Relaxed structures from a DFT study of an extra O atom in amorphous Ta50Si20N30

They can include metastable forms, forms that only their symmetry keeps from distorting, and reference structures, such as a clean host or a free molecule. Many lattices were held, and may come from another functional. Learned potentials proposed many of the starting structures, and made any amorphous part.

A cell of the glass with one added O atom (33 N, 1 O, 22 Si and 55 Ta atoms), relaxed in r2SCAN:
111
Lattice="11.2276 -0.3116 0.0634 -0.3154 11.6392 0.0627 0.0642 0.0625 11.3878" pbc="T T T"
Ta 8.287 5.62 0.118
Si 3.493 6.789 0.088
Ta 6.316 11.011 0.175
Ta 0.99 1.788 0.261
Si 3.433 2.634 0.266
N 1.248 8.581 0.347
Si 7.635 3.096 0.373
Si 9.008 1.058 0.462
Ta 10.604 7.357 0.607
Ta 5.402 8.102 1.222
N 0.219 0.044 1.286
Ta 10.188 3.563 1.291
Ta 4.262 0.416 1.522
N 9.822 5.568 1.464
N 7.15 9.422 1.473
Ta 9.217 10.171 1.699
Ta 5.414 2.987 1.877
N 0.491 2.674 2.067
Si 6.572 5.429 2.053
Ta 2.012 7.822 2.125
Si 1.407 5.224 2.22
Ta 3.99 5.509 2.377
Ta 1.419 10.993 2.546
Ta 7.779 1.804 2.634
Ta 2.485 2.737 2.627
Si 3.849 9.639 2.578
Ta 7.949 7.732 2.768
Ta 10.494 0.82 2.927
N 5.735 1.095 2.93
Si 10.878 8.681 3
Ta 6.279 10.741 2.958
N 6.997 3.926 3.053
N 8.586 -0.175 3.182
N 9.516 2.734 3.202
N 3.014 0.846 3.34
Ta 10.737 6.166 3.419
N 4.191 3.597 3.559
Si 5.634 6.976 3.733
Ta 0.103 3.691 3.947
Ta 8.636 4.366 4.264
N 8.764 6.399 4.29
Si 2.098 6.477 4.368
Ta 4.544 1.641 4.646
Ta 1.398 0.96 4.815
Ta 5.783 4.34 4.795
Si 3.031 8.676 4.772
Si 7.039 9.106 4.822
Si 0.881 10.005 4.891
Ta 8.551 0.023 5.249
N 10.534 0.64 5.168
Ta 9.619 8.209 5.227
Ta 2.947 4.269 5.336
Si 7.197 2.208 5.473
N 10.994 6.753 5.633
N 10.1 3.64 5.695
Ta 7.271 6.596 5.926
Si 4.475 6.23 6.029
N 3.035 1.087 6.08
N 4.61 3.205 6.155
Ta 0.368 5.273 6.308
Si 5.587 11.318 6.301
Ta 5.069 8.646 6.561
Ta 2.816 10.64 6.616
Ta 10.686 10.762 6.858
Ta 10.364 1.854 7.01
Ta 8.499 4.044 7.044
N 2.043 4.242 7.118
Ta 0.632 8.289 7.06
N 9.846 8.822 7.197
Ta 7.749 9.609 7.263
N 9.092 0.016 7.384
Si 1.669 1.176 7.369
N 8.854 6.065 7.429
Ta 4.451 1.563 7.497
N 6.608 7.824 7.732
Ta 5.612 4.153 7.785
Ta 7.476 1.4 7.92
N 1.137 6.512 8.003
N 10.577 3.836 8.141
Ta 3.127 5.697 8.347
Si 3.2 8.877 8.312
Si 1.297 10.261 8.744
Ta 1.232 3.284 8.764
Ta 7.356 6.281 8.828
N 5.231 5.834 8.906
Ta 10.399 5.792 8.915
Ta 5.045 10.838 8.939
Si 0.233 0.853 9.257
Ta 10.207 8.782 9.256
N 8.234 9.562 9.269
Si 3.687 3.386 9.417
Ta 9.074 -0.132 9.529
Si 7.443 3.679 9.484
Ta 5.084 7.821 9.557
N 6.966 0.405 9.703
Ta 2.881 0.756 9.757
Ta 9.795 2.777 9.89
Ta 1.579 7.687 9.864
N 9.152 7.005 10.033
Ta 5.58 1.931 10.299
N 5.877 9.36 10.602
O 0.353 6.229 10.652
N 0.362 3.625 10.817
Ta 5.412 5.029 10.939
N 6.623 6.872 10.886
N 4.281 11.511 10.878
Ta 7.856 8.588 11.012
Ta 1.964 4.882 11.143
Ta 0.505 10.546 11.136
N 9.87 9.215 11.347
Ta 3.16 9.681 11.339

A cell of the glass with one added O atom (33 N, 1 O, 22 Si and 55 Ta atoms), relaxed in r2SCAN:
111
Lattice="11.1464 -0.1186 0.0235 -0.1181 11.4446 0.0255 0.0248 0.0276 11.6872" pbc="T T T"
Ta 9.259 7.051 0.204
Si -0.072 11.04 0.297
Ta 7.446 1.057 0.392
N 1.661 6.579 0.39
Si 7.204 3.619 0.485
Ta 2.491 0.257 0.683
Si 3.779 4.863 0.739
Ta 4.783 2.381 0.824
N 9.952 5.175 0.923
Ta 6.558 8.003 0.929
Ta 8.692 10.081 0.934
Si 5.158 11.149 0.927
N 2.595 9.314 1.055
Ta 9.733 3.018 1.196
Ta 3.499 7.387 1.289
N 7.579 6.415 1.399
Ta 1.981 3.286 1.698
Si 10.515 8.766 2.034
Ta 5.925 5.203 2.118
Ta 0.433 6.31 2.167
N 7.305 9.21 2.341
N 5.242 7.395 2.371
Si 9.04 0.807 2.526
Ta 0.543 1.125 2.56
Ta 8.851 5.546 2.799
Ta 1.745 9.24 2.843
Si 3.95 0.797 2.869
N 2.286 11.38 2.926
Ta 7.264 2.79 2.987
N 2.234 7.285 3.112
Ta 6.672 10.986 3.061
N 9.254 3.56 3.17
Si 0.021 3.915 3.332
Ta 2.941 5.304 3.3
Si 4.391 3.066 3.405
Si 5.041 6.973 4.037
Si 10.041 7.497 3.95
N 4.818 11.328 4.016
Ta 9.868 10.226 4.106
Ta 7.59 8.33 4.353
Si 6.822 5.304 4.592
Ta 2.007 3.028 4.801
N 2.611 9.446 4.845
N 7.832 10.273 4.803
Ta 1.436 11.331 4.919
Si 10.657 1.418 5.019
Ta 4.648 9.575 5.075
Ta 8.991 3.672 5.235
Ta 0.24 5.743 5.268
Ta 2.852 7.245 5.316
N 2.387 5.122 5.403
Ta 8.12 0.782 5.452
Si 8.732 6.196 5.612
N -0.007 9.969 5.626
Ta 4.85 1.18 5.692
N 2.714 1.303 5.733
Si 6.588 2.986 5.662
Ta 4.508 4.621 5.651
N 0.989 7.405 6.346
Ta 5.829 7.3 6.384
Si 0.058 3.431 6.5
Ta 10.188 8.098 6.482
N 6.291 11.367 6.452
Ta 1.711 9.371 6.785
Ta 7.655 9.775 7.013
Ta 10.325 11.061 7.178
Si 9.207 2.222 7.447
Ta 2.085 4.666 7.499
Ta 7.05 4.84 7.452
Ta 2.333 0.9 7.67
Ta 4.906 10.343 7.736
Si 8.007 7.264 7.764
Si 3.7 7.855 7.764
N 4.528 0.985 7.944
Ta 9.794 5.124 7.862
Ta 6.791 1.29 8.036
Ta 4.527 3.067 8.148
Si 4.63 5.682 8.134
N 2.749 10.424 8.103
N 0.072 9.21 8.183
N 2.4 2.8 8.537
Ta 1.039 7.199 8.561
N 0.467 0.626 8.722
N 6.531 3.285 8.792
N 8.926 10.472 8.762
Ta 0.233 2.737 8.952
Ta 5.74 7.829 9.394
Ta 9.525 8.504 9.392
N 1.755 5.362 9.507
O 10.23 4.277 9.726
Ta 1.232 10.376 9.67
Ta 8.349 3.134 9.809
N 5.273 9.912 9.771
Si 7.807 6.05 9.873
N 7.542 1.087 9.996
N 2.107 8.44 10.017
Ta 7.284 10.381 10.03
Ta 9.862 0.581 10.064
Ta 4.914 0.623 10.206
Ta 5.614 4.521 10.302
N 4.534 2.646 10.414
Ta 2.666 3.642 10.428
Ta 3.257 6.663 10.388
N 10.821 7.072 10.37
N 2.849 11.422 10.41
Ta 3.688 9.439 10.979
N 8.107 8.756 11.095
Ta 0.391 5.156 11.175
N 4.945 7.789 11.374
Si 0.608 2.19 11.527
Ta 0.754 8.423 11.667

A cell of the glass after its guest was taken out (33 N, 22 Si and 55 Ta atoms), relaxed in r2SCAN:
110
Lattice="11.1464 -0.1186 0.0235 -0.1181 11.4446 0.0255 0.0248 0.0276 11.6872" pbc="T T T"
Ta 9.232 7.078 0.209
Si -0.106 11.051 0.323
Ta 7.463 1.078 0.392
N 1.651 6.585 0.355
Si 7.19 3.633 0.478
Ta 2.465 0.137 0.704
Si 3.785 4.869 0.737
Ta 4.804 2.383 0.832
N 9.967 5.196 0.93
Ta 8.662 10.066 0.94
Si 5.19 11.151 0.926
Ta 6.551 8.02 0.957
Ta 9.718 3.023 1.118
N 2.616 9.325 1.075
Ta 3.493 7.39 1.292
N 7.562 6.411 1.391
Ta 1.974 3.281 1.65
Si 10.496 8.758 2.025
Ta 5.918 5.202 2.135
Ta 0.445 6.313 2.129
N 5.229 7.388 2.383
N 7.286 9.218 2.379
Si 9.071 0.808 2.495
Ta 0.566 1.123 2.558
Ta 8.858 5.538 2.777
Si 3.978 0.773 2.868
Ta 1.727 9.235 2.851
Ta 7.274 2.809 2.983
N 2.301 11.38 2.95
N 9.29 3.556 3.139
N 2.236 7.279 3.105
Ta 6.701 11.017 3.082
Si 0.039 3.936 3.279
Ta 2.91 5.286 3.304
Si 4.376 3.051 3.407
Si 10.052 7.486 3.944
Si 5.03 6.968 4.048
N 4.834 11.304 4.032
Ta 9.873 10.226 4.091
Ta 7.61 8.319 4.379
Si 6.841 5.325 4.593
Ta 1.974 3.015 4.786
N 7.842 10.268 4.819
N 2.586 9.424 4.852
Ta 1.436 11.313 4.922
Si 10.655 1.397 5.013
Ta 4.626 9.554 5.09
Ta 9.001 3.652 5.221
Ta 0.246 5.727 5.255
Ta 2.836 7.229 5.316
N 2.389 5.098 5.422
Ta 8.121 0.785 5.468
Si 6.59 2.984 5.643
Si 8.773 6.159 5.646
N -0.016 9.962 5.633
Ta 4.849 1.177 5.702
N 2.71 1.302 5.725
Ta 4.513 4.619 5.651
Ta 5.843 7.302 6.386
N 0.982 7.385 6.374
Si 0.047 3.414 6.497
Ta 10.197 8.104 6.477
N 6.302 11.372 6.479
Ta 1.718 9.367 6.801
Ta 7.658 9.762 7.022
Ta 10.32 11.054 7.18
Ta 7.022 4.831 7.428
Si 9.192 2.257 7.465
Ta 2.032 4.663 7.514
Ta 2.319 0.923 7.658
Ta 4.904 10.345 7.741
Si 8.03 7.232 7.764
Si 3.719 7.861 7.764
N 4.513 0.996 7.936
Ta 9.81 5.055 7.922
Ta 6.792 1.31 8.046
Si 4.622 5.69 8.128
N 2.743 10.449 8.106
Ta 4.507 3.078 8.17
N 0.08 9.219 8.188
N 2.374 2.81 8.548
Ta 1.015 7.173 8.578
N 0.445 0.593 8.722
N 6.512 3.298 8.799
N 8.918 10.481 8.764
Ta 0.198 2.695 8.965
Ta 5.788 7.826 9.383
Ta 9.53 8.511 9.37
N 1.82 5.408 9.532
Ta 1.274 10.398 9.688
Ta 8.356 3.166 9.794
Si 7.955 5.921 9.849
N 5.283 9.917 9.771
N 7.557 1.09 10
N 2.12 8.462 10.025
Ta 7.28 10.386 10.036
Ta 9.842 0.575 10.073
Ta 4.925 0.64 10.2
Ta 5.623 4.541 10.298
N 2.985 0.004 10.398
N 4.506 2.67 10.421
Ta 2.625 3.682 10.422
Ta 3.286 6.693 10.391
N 10.802 7.117 10.368
Ta 0.233 5.244 11.019
Ta 3.723 9.452 11.001
N 8.075 8.743 11.076
N 4.975 7.785 11.375
Si 0.592 2.221 11.485
Ta 0.765 8.441 11.679

A cell of the glass after its guest was taken out (33 N, 22 Si and 55 Ta atoms), relaxed in r2SCAN:
110
Lattice="11.1464 -0.1186 0.0235 -0.1181 11.4446 0.0255 0.0248 0.0276 11.6872" pbc="T T T"
Ta 9.333 7.14 0.11
Si 11.017 10.906 0.317
Ta 7.427 1.1 0.419
N 1.626 6.625 0.464
Si 7.144 3.715 0.599
Ta 2.401 0.166 0.678
Si 3.667 4.888 0.773
Ta 4.781 2.422 0.855
N 9.901 5.271 0.912
Ta 8.642 10.051 0.916
Si 5.106 11.209 0.921
Ta 6.661 7.67 0.953
N 2.522 9.308 1.054
Ta 9.709 3.137 1.286
Ta 3.511 7.407 1.363
Ta 1.999 3.246 1.774
Si 10.422 8.654 2.114
Ta 0.319 6.27 2.237
N 7.155 9.21 2.158
Ta 5.661 5.112 2.372
Ta 8.387 5.52 2.442
N 5.308 7.296 2.433
Si 9.016 0.842 2.514
Ta 0.524 1.141 2.561
Si 3.935 0.808 2.826
Ta 1.67 9.262 2.845
N 2.275 11.378 2.904
Ta 6.58 11.006 3.024
N 8.986 3.629 3.141
N 2.116 7.308 3.121
Ta 7.104 2.726 3.17
Si 4.328 3.073 3.437
Ta 2.797 5.331 3.385
Si 0.133 3.886 3.466
Si 9.785 7.227 3.998
N 4.778 11.362 4.013
Si 4.971 6.994 4.112
Ta 7.425 8.369 4.075
Ta 9.847 10.261 4.075
Si 6.996 5.546 4.719
N 7.808 10.271 4.676
N 2.603 9.463 4.811
Ta 2.131 2.997 4.905
Ta 1.41 11.333 4.869
Si 10.669 1.467 4.984
Ta 4.646 9.575 5.054
Ta 9.103 3.725 5.158
Ta 2.816 7.277 5.331
Ta 8.116 0.812 5.375
Ta 0.31 5.671 5.432
N 2.478 5.104 5.49
Ta 4.914 1.267 5.644
Ta 4.623 4.709 5.637
N -0.019 9.956 5.563
N 2.788 1.213 5.689
Si 6.708 3.088 5.87
Si 8.939 5.984 6.297
N 0.941 7.471 6.3
N 6.417 -0.025 6.397
Ta 5.913 7.348 6.413
Ta 10.158 8.153 6.508
Si 0.086 3.398 6.57
Ta 1.718 9.418 6.749
Ta 7.666 9.85 6.905
Ta 10.32 11.077 7.117
Si 9.193 2.175 7.388
Ta 2.177 4.625 7.534
Ta 2.323 0.974 7.62
Ta 7.008 4.98 7.69
Si 3.741 7.927 7.684
Ta 4.898 10.386 7.727
N 4.526 1.023 7.883
Ta 6.762 1.312 8.054
Si 7.875 7.526 8.096
N 0.125 9.308 8.135
N 2.741 10.505 8.059
Ta 4.53 3.08 8.198
Si 4.573 5.713 8.17
Ta 1.156 7.237 8.48
N 2.392 2.771 8.63
N 8.847 10.616 8.626
N 0.444 0.669 8.697
N 6.504 3.309 8.882
Ta 9.681 5.869 8.872
Ta 0.219 2.772 9.054
N 1.733 5.349 9.502
Ta 5.607 7.805 9.49
Ta 9.676 8.82 9.467
Ta 1.25 10.43 9.634
Ta 8.355 3.111 9.829
N 10.161 4.128 9.827
N 5.256 9.898 9.764
Ta 9.835 0.539 10.04
N 7.508 1.081 10.021
N 2.107 8.473 10.011
Ta 7.268 10.369 9.976
Ta 4.966 0.602 10.199
N 10.839 7.016 10.216
Si 7.533 6.044 10.261
N 4.481 2.614 10.446
Ta 5.521 4.518 10.391
Ta 3.196 6.643 10.449
N 2.879 11.416 10.427
Ta 2.633 3.61 10.5
Ta 3.668 9.434 11.002
N 8.117 8.782 11.078
Ta 0.366 5.228 11.181
N 4.94 7.799 11.474
Si 0.604 2.15 11.606
Ta 0.749 8.448 11.656

A cell of the glass after its guest was taken out (33 N, 22 Si and 55 Ta atoms), relaxed in r2SCAN:
110
Lattice="11.1464 -0.1186 0.0235 -0.1181 11.4446 0.0255 0.0248 0.0276 11.6872" pbc="T T T"
Ta 9.25 7.042 0.154
Si -0.049 10.979 0.239
Ta 7.446 1.076 0.344
N 1.689 6.604 0.412
Si 7.177 3.629 0.466
Ta 2.491 0.222 0.669
Ta 4.797 2.37 0.829
Si 3.76 4.839 0.803
Ta 6.55 7.974 0.838
N 10.01 5.2 0.915
Ta 8.706 10.098 0.875
Si 5.164 11.157 0.875
Ta 9.719 2.976 1.038
N 2.56 9.294 1.047
N 7.578 6.409 1.372
Ta 3.546 7.368 1.366
Ta 1.945 3.258 1.72
Si 10.47 8.715 2.048
Ta 5.911 5.175 2.171
Ta 0.435 6.367 2.179
N 7.252 9.304 2.154
Si 9.024 0.81 2.472
Ta 0.501 1.024 2.469
N 5.362 7.409 2.456
Ta 8.827 5.509 2.696
Si 3.973 0.786 2.848
Ta 1.718 9.252 2.832
N 2.291 11.391 2.905
Ta 7.267 2.815 2.984
N 9.275 3.515 3.027
Ta 6.613 11.061 3.018
N 2.225 7.306 3.13
Si -0.027 3.985 3.194
Si 4.338 3.058 3.398
Ta 2.836 5.268 3.38
Si 9.82 7.468 3.993
Ta 7.33 8.387 4.039
N 4.803 11.317 4.015
Si 5.008 6.85 4.069
Ta 9.858 10.202 4.102
Si 7.041 5.473 4.687
N 7.811 10.224 4.677
N 2.64 9.448 4.797
Ta 1.546 3.035 4.94
Ta 1.452 11.359 4.884
Si 10.606 1.304 4.975
Ta 9.157 3.571 5.103
Ta 0.221 5.819 5.145
Ta 4.679 9.545 5.057
Ta 2.858 7.231 5.33
Ta 8.104 0.746 5.391
N 2.391 5.035 5.448
Ta 4.867 1.233 5.648
Ta 4.579 4.596 5.575
N 0.024 9.933 5.583
N 2.688 1.414 5.683
Si 6.699 3.007 5.676
N 0.989 7.403 6.299
Si 9.158 5.741 6.431
Ta 5.939 7.257 6.378
N 6.302 11.364 6.415
Ta 10.205 8.087 6.532
Ta 1.754 9.389 6.731
Ta 7.676 9.737 6.912
Si 10.84 3.902 6.97
Ta 10.338 11.028 7.129
Si 9.288 2.121 7.399
Ta 2.128 4.676 7.5
Ta 7.035 4.851 7.502
Ta 2.34 0.928 7.613
Si 3.785 7.885 7.684
Ta 4.917 10.366 7.718
N 4.529 1.001 7.893
Ta 6.815 1.327 7.99
Si 8.012 7.317 7.97
Ta 4.518 3.086 8.126
Si 4.644 5.684 8.126
N 0.122 9.236 8.141
N 2.762 10.452 8.066
N 2.391 2.812 8.527
Ta 1.191 7.259 8.495
N 8.867 10.526 8.629
N 0.47 0.624 8.674
N 6.506 3.258 8.829
Ta 9.899 5.634 8.892
Ta 0.242 2.711 9.03
Ta 5.702 7.802 9.403
N 1.743 5.374 9.511
Ta 9.62 8.728 9.482
Ta 1.262 10.364 9.618
Ta 8.342 3.103 9.805
N 5.267 9.88 9.75
N 7.675 1.073 9.941
Ta 9.874 0.528 10.023
Si 7.624 5.911 10.042
N 2.142 8.436 10.007
Ta 7.266 10.403 9.97
Ta 4.908 0.603 10.151
Ta 5.55 4.481 10.307
N 10.807 6.963 10.267
N 4.497 2.592 10.419
Ta 2.682 3.619 10.437
N 2.864 11.405 10.401
Ta 3.223 6.643 10.463
Ta 3.697 9.433 11.01
N 8.1 8.74 11.06
Ta 0.44 5.078 11.242
N 4.914 7.744 11.378
Si 0.658 2.185 11.507
Ta 0.723 8.381 11.609

A cell of the glass with one added O atom (33 N, 1 O, 22 Si and 55 Ta atoms), relaxed in r2SCAN:
111
Lattice="11.1621 -0.0976 -0.174 -0.0972 11.5372 -0.1223 -0.1729 -0.1201 11.6231" pbc="T T T"
Ta 2.647 11.374 -0.055
Ta 9.188 2.063 0.117
N 5.256 7.736 0.131
N 7.596 9.1 0.128
O 6.778 5.147 0.395
Ta 6.195 3.038 0.472
Ta 3.474 8.688 0.564
N 4.225 4.141 0.65
Si 0.443 2.872 0.923
Si 9.733 4.599 0.939
N 9.149 0.111 1.081
Ta 4.936 6.01 1.054
N 2.994 6.738 1.317
Ta 0.214 0.182 1.416
Si 0.745 9.165 1.421
Ta 3.662 2.288 1.532
Ta 2.184 4.75 1.451
Ta 9.144 9.541 1.634
Ta 7.073 0.496 1.688
N 2.18 0.894 1.807
Ta 6.474 8.539 1.892
Si 4.734 10.48 1.912
Ta 10.459 6.892 2.005
N 8.44 7.62 2.191
N 5.686 2.155 2.333
Ta 7.642 5.714 2.308
Si 8.532 3.078 2.365
N 5.739 6.636 2.704
N 2.919 3.492 2.997
Ta 2.08 7.527 2.998
Ta 9.498 0.808 3.185
Ta 2.689 11.281 3.348
Ta 1.189 2.338 3.353
Si 5.139 0.866 3.48
Si 0.204 4.982 3.63
N 9.306 10.094 3.633
N 0.465 0.306 3.65
Si 6.677 10.427 3.747
Ta 6.617 3.423 4.018
Ta 0.146 9.75 3.963
Ta 4.335 8.97 4.234
N 3.608 6.912 4.348
Ta 8.625 8.037 4.258
N 2.313 9.295 4.327
N 4.952 4.438 4.401
Ta 2.998 4.881 4.478
Si 0.053 7.326 4.617
Si 8.336 5.377 4.7
Ta 5.832 6.37 4.738
Ta 9.555 3.095 4.933
N 5.729 1.72 4.986
N 9.279 1.037 5.208
Si 2.817 1.4 5.441
Si 0.967 3.585 5.601
Ta 8.775 10.619 5.664
Ta 4.988 11.303 5.75
Ta 0.265 0.991 5.841
Ta 2.369 7.504 6.036
Si 6.808 8.878 6.005
N -0.001 10.484 6.029
Ta 10.587 5.639 6.121
Ta 4.712 3.24 6.212
Ta 2.374 10.418 6.232
Ta 7.338 1.617 6.389
Si 8.284 6.906 6.553
Ta 10.867 8.558 6.804
N 8.822 3.027 6.962
Ta 7.258 4.453 7.037
Si 4.594 5.874 7.051
Ta 4.575 8.676 7.214
Ta 2.372 4.573 7.48
N 8.514 0.404 7.567
N 5.663 0.728 7.622
Ta 10.839 3.305 7.666
N 0.175 1.281 7.994
Ta 2.289 1.515 8.019
Ta 6.919 10.615 8.034
N 3.784 3.049 8.099
N 2.317 11.075 8.195
Si 1.056 6.715 8.302
Ta 10.028 11.098 8.339
Ta 6.653 7.16 8.495
Si 8.725 8.777 8.497
Ta 9.716 6.214 8.617
N 0.257 9.714 8.705
Ta 8.577 2.196 8.877
Ta 4.271 11.195 8.888
Ta 5.766 2.372 8.97
Ta 2.166 9.145 8.958
N 4.782 7.978 9.134
N 1.372 3.391 9.16
N 9.632 4.152 9.187
Si 5.536 4.944 9.183
Ta 3.422 6.486 9.4
N 9.606 0.787 10.046
Ta 0.45 1.56 10.207
Ta 3.273 3.711 10.151
Ta 7.926 4.857 10.286
Ta 10.698 9.074 10.409
N 7.441 2.816 10.508
Ta 5.636 9.223 10.49
N 3.533 9.851 10.471
Ta 0.183 4.443 10.648
Si 8.003 7.758 10.571
Si 6.308 0.295 10.726
Ta 8.409 10.619 10.676
Si 4.187 1.416 10.825
N 2.137 5.285 10.858
N 0.582 11.216 10.882
Si 9.838 6.539 11.156
Ta 1.204 7.017 11.394

A cell of the glass after its guest was taken out (33 N, 22 Si and 55 Ta atoms), relaxed in r2SCAN:
110
Lattice="11.1621 -0.0976 -0.174 -0.0972 11.5372 -0.1223 -0.1729 -0.1201 11.6231" pbc="T T T"
Ta 2.66 11.389 -0.069
Ta 9.201 2.048 0.125
N 5.246 7.778 0.088
N 7.601 9.071 0.1
Ta 6.208 3.127 0.441
N 4.218 4.124 0.638
Ta 3.478 8.694 0.58
Si 0.434 2.893 0.935
Si 9.672 4.634 0.94
Ta 5.041 5.968 0.894
N 9.161 0.099 1.083
N 3.061 6.725 1.34
Ta 0.237 0.197 1.423
Si 0.764 9.168 1.438
Ta 2.191 4.781 1.46
Ta 3.711 2.281 1.559
Ta 9.161 9.529 1.62
Ta 7.075 0.533 1.669
N 2.207 0.897 1.809
Ta 6.49 8.488 1.847
Si 4.763 10.489 1.891
Ta 10.482 6.892 2.011
Ta 7.617 5.68 2.206
N 8.456 7.603 2.179
N 5.71 2.175 2.334
Si 8.544 3.069 2.389
N 5.722 6.617 2.625
N 2.925 3.508 2.971
Ta 2.098 7.527 2.991
Ta 9.49 0.779 3.184
Ta 2.71 11.279 3.347
Ta 1.201 2.347 3.355
Si 5.158 0.862 3.475
Si 0.269 5.002 3.625
N 9.306 10.088 3.62
N 0.467 0.322 3.653
Si 6.697 10.407 3.719
Ta 6.605 3.403 4.014
Ta 0.145 9.756 3.975
Ta 8.624 8.018 4.243
Ta 4.343 8.972 4.224
N 3.61 6.903 4.338
N 2.322 9.298 4.328
N 4.924 4.405 4.411
Ta 2.982 4.884 4.499
Ta 5.774 6.32 4.633
Si 0.065 7.34 4.624
Si 8.279 5.371 4.674
N 5.732 1.709 4.993
Ta 9.522 3.095 4.952
N 9.267 1.041 5.215
Si 2.812 1.395 5.446
Si 0.944 3.593 5.607
Ta 8.766 10.62 5.655
Ta 5.003 11.297 5.74
Ta 0.258 0.996 5.843
Ta 2.382 7.5 6.033
Si 6.813 8.85 5.998
N -0.007 10.488 6.032
Ta 10.516 5.636 6.079
Ta 4.702 3.237 6.225
Ta 2.385 10.412 6.236
Ta 7.331 1.621 6.404
Si 8.262 6.909 6.546
Ta 10.859 8.557 6.786
N 8.802 3.034 6.98
Ta 7.216 4.462 7.086
Si 4.629 5.84 7.092
Ta 4.572 8.672 7.2
Ta 2.371 4.575 7.489
N 8.508 0.398 7.574
N 5.667 0.718 7.62
Ta 10.821 3.322 7.682
N 0.163 1.291 7.997
Ta 2.28 1.514 8.025
Ta 6.93 10.595 8.021
N 3.776 3.055 8.117
N 2.315 11.075 8.201
Si 1.033 6.714 8.289
Ta 10.037 11.1 8.331
Ta 6.635 7.157 8.484
Ta 9.689 6.228 8.607
Si 8.729 8.764 8.579
N 0.254 9.711 8.692
Ta 8.567 2.201 8.896
Ta 4.275 11.205 8.869
Ta 5.744 2.383 8.951
Ta 2.163 9.142 8.967
N 4.749 7.981 9.118
N 1.341 3.407 9.169
N 9.589 4.174 9.198
Ta 3.404 6.479 9.399
Si 5.556 4.954 9.479
N 9.608 0.79 10.041
Ta 0.447 1.581 10.208
Ta 3.244 3.702 10.155
Ta 7.975 4.872 10.428
Ta 10.751 9.125 10.429
N 7.455 2.809 10.531
Ta 5.63 9.232 10.453
N 3.536 9.859 10.466
Si 7.895 7.612 10.639
Si 6.332 0.284 10.682
Ta 0.128 4.475 10.667
Ta 8.42 10.618 10.675
Si 4.207 1.417 10.825
N 2.107 5.268 10.883
N 0.586 11.228 10.878
Si 9.899 6.611 11.143
Ta 1.247 7.04 11.383
